Calculated properties

CaGeN₂ in P4₁2₁2
functional: r2SCAN
piezoelectric d coefficient for hydrostatic loading: 0.0 pC/N
highest piezoelectric charge constant in shear: 1.9 pC/N
largest squared coupling factor of the thickness-shear mode: 0.1 %
figure of merit for sensing in a substrate-clamped film: 1.5 GV/m

NaMg2AlSe4 in Pmn21
functional: r2SCAN
piezoelectric d coefficient for hydrostatic loading: 1.6 pC/N
algebraically smallest principal piezoelectric strain constant under a polar-axis field: -9.0 pC/N
highest piezoelectric charge constant in shear: 18.7 pC/N
largest squared coupling factor of the thickness-shear mode: 8.4 %

Mg₂SnGeN₄ in Pmn2₁
functional: r2SCAN
piezoelectric d coefficient for hydrostatic loading: 0.7 pC/N
algebraically smallest principal piezoelectric strain constant under a polar-axis field: -4.1 pC/N
highest piezoelectric charge constant in shear: 9.5 pC/N
largest squared coupling factor of the thickness-shear mode: 8.4 %

Na₃AlF₆ (trisodium hexafluoroaluminate) in R3
functional: r2SCAN
piezoelectric d coefficient for hydrostatic loading: 10.5 pC/N
algebraically smallest principal piezoelectric strain constant under a polar-axis field: -7.0 pC/N
highest piezoelectric charge constant in shear: 24.4 pC/N
largest squared coupling factor of the thickness-shear mode: 15.8 %

LaGaN2 in Pna21
functional: r2SCAN
piezoelectric d coefficient for hydrostatic loading: 2.4 pC/N
algebraically smallest principal piezoelectric strain constant under a polar-axis field: -12.9 pC/N
highest piezoelectric charge constant in shear: 22.7 pC/N
largest squared coupling factor of the thickness-shear mode: 9.4 %

ordered Mg₀.₇₅Cd₀.₂₅Te in P-4m2
functional: r2SCAN+rVV10
piezoelectric d coefficient for hydrostatic loading: 0.0 pC/N
highest piezoelectric charge constant in shear: 7.6 pC/N
largest squared coupling factor of the thickness-shear mode: 1.4 %

ordered Sc₀.₅Ga₀.₅N in Pmc2₁
functional: r2SCAN
piezoelectric d coefficient for hydrostatic loading: 7.8 pC/N
algebraically smallest principal piezoelectric strain constant under a polar-axis field: -15.6 pC/N
highest piezoelectric charge constant in shear: 35.5 pC/N
largest squared coupling factor of the thickness-shear mode: 27.2 %

AlN (aluminum nitride) in Pmn2₁
functional: r2SCAN
piezoelectric d coefficient for hydrostatic loading: 0.5 pC/N
algebraically smallest principal piezoelectric strain constant under a polar-axis field: -1.1 pC/N
highest piezoelectric charge constant in shear: 3.0 pC/N
largest squared coupling factor of the thickness-shear mode: 1.5 %

TaO(AsO4) in C2
functional: r2SCAN
piezoelectric d coefficient for hydrostatic loading: 17.0 pC/N
algebraically smallest principal piezoelectric strain constant under a polar-axis field: -15.7 pC/N
highest piezoelectric charge constant in shear: 38.2 pC/N
largest squared coupling factor of the thickness-shear mode: 23.6 %

zinc silicate phase II
functional: r2SCAN
piezoelectric d coefficient for hydrostatic loading: 0.0 pC/N
highest piezoelectric charge constant in shear: 12.2 pC/N
largest squared coupling factor of the thickness-shear mode: 1.7 %

Mg₃WN₄ in Pmn2₁
functional: r2SCAN
piezoelectric d coefficient for hydrostatic loading: 3.5 pC/N
algebraically smallest principal piezoelectric strain constant under a polar-axis field: -5.7 pC/N
highest piezoelectric charge constant in shear: 15.9 pC/N
largest squared coupling factor of the thickness-shear mode: 13.0 %

wurtzite BeO in P63mc
functional: r2SCAN
piezoelectric d coefficient for hydrostatic loading: 0.1 pC/N
algebraically smallest principal piezoelectric strain constant under a polar-axis field: -0.4 pC/N
highest piezoelectric charge constant in shear: 0.8 pC/N
largest squared coupling factor of the thickness-shear mode: 0.2 %
figure of merit for sensing in a substrate-clamped film: 3.1 GV/m